Computed values

NdThCN (space group P4/nmm), slab: large; RPBE (remark: −0.95 eV on another face); H adsorption energy (RPBE) -0.30 eV
Ti3Cu16O (space group P-3), (0001) surface, slab: large; RPBE; H adsorption energy (RPBE) -0.10 eV; Cl adsorption energy (RPBE) -0.78 eV; difference in energy of adsorption (H minus Cl) at the GGA-RPBE level 0.68 eV